Calculated properties

ZrHfS₂Se₂ (C2/m, #12)
functional: optB88-vdW
V/N: 24.1 Å³/atom

InAu₆Cr (P4/mmm, #123), AFM, alternating (001) planes
functional: PBEsol
average DOS within approximately ±0.4 eV of the Fermi level: 0.382 states/eV per atom
largest local spin magnetic moment μ_spin: 3.575 μB
energy relative to the FM-initialized state: -66.16 meV per Cr atom